DFT results

- NbRh3 intermetallic (space group P63/mmc, No. 194): r²SCAN E_f -0.58 eV per atom
- Ta2W2O11 (space group C2): r²SCAN+rVV10 net magnetization 0.00 μ_B/atom
- niobium aluminum carbide (Nb3AlC2) (space group P63/mmc, No. 194): r²SCAN bulk modulus B 213 GPa
- tantalum tungsten sulfide (Ta2WS6) (space group P63/mcm, No. 193): r²SCAN E_f -1.08 eV per atom